{"compound": "CdNi2AuN", "space_group": "#123", "method": "HSE06", "remark": "without LO-TO splitting", "highest optical phonon frequency at Γ [cm-1]": 588}
{"compound": "NaCl2F", "space_group": "#123", "method": "r2SCAN", "remark": "without LO-TO splitting", "highest optical phonon frequency at Γ [cm-1]": 484}
{"compound": "NbFe4Au", "space_group": "F-43m", "system": "on the lattice of ZrFe4Au", "method": "PBEsol", "remark": "without LO-TO splitting", "highest optical phonon frequency at Γ [cm-1]": 311}
{"compound": "MoBr6", "space_group": "#148", "system": "2 GPa", "method": "r2SCAN+rVV10", "remark": "without LO-TO splitting", "highest optical phonon frequency at Γ [cm-1]": 241}